a regular Si-Si bond with added OH near the interface of nitrided SiO2 on Si(001) (d_int = 1.2 Å (in Si, from interface #1)) was studied in HSE (remark: one site in one model; a lower structure may be missing; this method missed its lab check), where its transition level above valence band of Si (+1/-1) equals 1.11 eV.
a complex of one oxygen vacancy and 2 hydrogen atoms near the interface of HfSiO4 on Si(001) (d = 0.4 Å from interface 1 (upper Si(001)/a-HfSiO4 interface) into amorphous HfSiO4) was studied in r²SCAN (remark: one site in one model; a metastable level in HSE06; its depth differs with its charge; the same calculation in HSE06 missed its lab check), where its transition level above valence band of Si (+2/+1) equals 0.70 eV.
interstitial Si near the interface of Si4O5N2 on Si(001) (1.6 Å into the Si from interface 1, bonded to 5 Si at charge +2, bonded to 4 Si at charge -1) was studied in r²SCAN (remark: one site in one model; the defect moves or rebonds away from this site; the same calculation in HSE06 missed its lab check), where its transition level above valence band of Si (+1/0) equals 0.12 eV.
a Si vacancy with added H near the interface of HfO2 on Si(001) (3.1 Å into the Si from interface 1, the upper (001) face of Si against HfO2) was studied in TASK (remark: one site in one model; a metastable level in HSE06; the same calculation in HSE06 missed its lab check), where its transition level above valence band of Si (0/-1) equals 0.62 eV.